DFT (PBEsol) predicts that the Cu4Si (110) surface [I4/m, #87] (11.9 Å thick film) has an average DOS within approximately ±0.2 eV of the Fermi level of 0.317 states/eV per atom.
DFT (PBEsol) gives the (11-20) surface of CaIn2 [P63/mmc] (4.9 Å film) an average DOS within approximately ±0.2 eV of the Fermi level of 0.802 states/eV per atom.
DFT (PBEsol) gives the Ag2CuIn4 (110) surface [C2/m, #12] (4.1 Å thick film) (remark: doubtful) an average DOS within approximately ±0.2 eV of the Fermi level of 0.475 states/eV per atom.
r2SCAN meta-GGA predicts that the MoAs (11-20) surface [P-6m2, #187] (8.3 Å thick film) has an average DOS within approximately ±0.2 eV of the Fermi level of 0.812 states/eV per atom.
PBEsol+SOC gives the TaRu2Fe (110) surface [Fm-3m, #225] (6.5 Å thick film) an average DOS within approximately ±0.2 eV of the Fermi level of 0.981 states/eV per atom, a largest atomic spin magnetic moment of 2.955 μ_B and a maximum absolute local orbital moment of 0.107 μ_B.
r2SCAN meta-GGA gives the MgNb2Rh3 (110) surface [P4/mmm, #123] (6.2 Å thick film) an average DOS within approximately ±0.2 eV of the Fermi level of 0.826 states/eV per atom.
DFT (PBEsol) predicts that the Sc3HfCu2 (110) surface [P4mm, #99] (6.7 Å thick film) has an average DOS within approximately ±0.2 eV of the Fermi level of 1.381 states/eV per atom and a largest atomic spin magnetic moment of 0.000 μ_B.
HSE06 hybrid DFT gives the Ce2Si7 (110) surface [Cmmm, #65] (5.7 Å thick film) an average DOS within approximately ±0.2 eV of the Fermi level of 0.368 states/eV per atom.
r2SCAN meta-GGA predicts that TiTa2NbC4 [I-4m2, #119] has an average DOS within approximately ±0.2 eV of the Fermi level of 0.310 states/eV per atom.
r2SCAN meta-GGA gives the (010) surface of Ga5Ge [Cmmm] (11.9 Å film) (remark: doubtful) an average DOS within approximately ±0.2 eV of the Fermi level of 0.388 states/eV per atom.
HSE06 hybrid DFT gives the CaCoSb2 (101) surface [P4/nmm, #129] (7.8 Å thick film) an average DOS within approximately ±0.2 eV of the Fermi level of 0.255 states/eV per atom, a spin polarisation near the Fermi level of 55.52 % and a largest atomic spin magnetic moment of 2.197 μ_B.
DFT (PBEsol) gives the (10-10) face of kotulskite (PdTe) (14.4 Å thick film) an average DOS within approximately ±0.2 eV of the Fermi level of 0.476 states/eV per atom.
HSE06 hybrid DFT predicts that the (010) surface of Ti2Nb3N5 [C2/m] (4.3 Å film) (remark: doubtful) has an average DOS within approximately ±0.2 eV of the Fermi level of 0.387 states/eV per atom.
DFT (PBEsol) predicts that a (001) film of Nb2VC2 (slab thickness of about 11 Å, indexed in the ordered cell, V atoms nearest the surface replaced with Cr) has an average DOS within approximately ±0.2 eV of the Fermi level of 0.593 states/eV per atom, a spin polarisation near the Fermi level of 25.53 % and a largest atomic spin magnetic moment of 1.784 μ_B.
HSE06 hybrid DFT gives the Ba3In2Ge2 (100) surface [Immm, #71] (11.2 Å thick film) an average DOS within approximately ±0.2 eV of the Fermi level of 0.842 states/eV per atom.
MS-PBEl predicts that the (11-20) surface of YPt2Al [R-3m] (6.5 Å film) has an average DOS within approximately ±0.2 eV of the Fermi level of 0.484 states/eV per atom.
r2SCAN+rVV10 predicts that the Mg2Si (100) surface [P4/nmm, #129] (6.2 Å thick film) (remark: doubtful) has an average DOS within approximately ±0.2 eV of the Fermi level of 0.574 states/eV per atom.
HSE06 hybrid DFT gives a (100) film of SrCa2Zn2 (slab thickness of about 9 Å, indexed in the ordered cell, Ca atoms nearest the surface replaced with Ba) (remark: doubtful) an average DOS within approximately ±0.2 eV of the Fermi level of 0.762 states/eV per atom.
DFT (PBEsol) gives the (100) surface of CaTi2N3 [Immm] (9.9 Å film) an average DOS within approximately ±0.2 eV of the Fermi level of 0.424 states/eV per atom.
DFT (PBEsol) gives a (001) film of Rb (thickness ≈ 11 Å) (remark: doubtful) an average DOS within approximately ±0.2 eV of the Fermi level of 1.152 states/eV per atom.
HSEsol predicts that the (101) surface of Ba3Ti2O6 [I4/mmm] (11.7 Å film) has an average DOS within approximately ±0.2 eV of the Fermi level of 0.275 states/eV per atom.
r2SCAN meta-GGA gives the Mg2Pd2Ga3 (001) surface [C2/m, #12] (6.2 Å thick film) an average DOS within approximately ±0.2 eV of the Fermi level of 0.833 states/eV per atom.
r2SCAN+rVV10 predicts that the (11-20) surface of La2CoCuO6 [R-3] (5.5 Å film) has an average DOS within approximately ±0.2 eV of the Fermi level of 0.164 states/eV per atom, a spin polarisation near the Fermi level of -47.40 % and a largest atomic spin magnetic moment of 2.045 μ_B.
r2SCAN+SOC predicts that the (110) surface of Sc4RhPd3 [P4/mmm] (4.5 Å film) has an average DOS within approximately ±0.2 eV of the Fermi level of 0.724 states/eV per atom.
optB86b-vdW predicts that the TaRh (001) surface [P2/m, #10] (18.1 Å thick film) has an average DOS within approximately ±0.2 eV of the Fermi level of 0.913 states/eV per atom.
HISS predicts that the Hf4Sb2AsP (11-20) surface [P-3m1, #164] (7.6 Å thick film) has an average DOS within approximately ±0.2 eV of the Fermi level of 0.390 states/eV per atom.
HSE06 hybrid DFT predicts that the MgPtNiAl (110) surface [F-43m, #216] (17.0 Å thick film) has an average DOS within approximately ±0.2 eV of the Fermi level of 0.390 states/eV per atom.
r2SCAN+D3(BJ) predicts that a sheet of Zr2SeTe3 [P-3m1] (2 layers) has an average DOS within approximately ±0.2 eV of the Fermi level of 0.141 states/eV per atom.
HISS predicts that Mo5Pt4 [I4/mmm] has an average DOS within approximately ±0.2 eV of the Fermi level of 0.568 states/eV per atom.
r2SCAN meta-GGA gives the PdNiCuIn2 (11-20) surface [P3m1, #156] (8.6 Å thick film) (remark: doubtful) an average DOS within approximately ±0.2 eV of the Fermi level of 0.548 states/eV per atom.
HSE06 hybrid DFT gives the (11-20) surface of AuGa [P63/mmc] (9.6 Å film) an average DOS within approximately ±0.2 eV of the Fermi level of 0.335 states/eV per atom.
HSE06 hybrid DFT predicts that a (110) film of PdAuIn2 (approximately 12 Å thick, with Cu on the outermost In sites) (remark: doubtful) has an average DOS within approximately ±0.2 eV of the Fermi level of 0.254 states/eV per atom.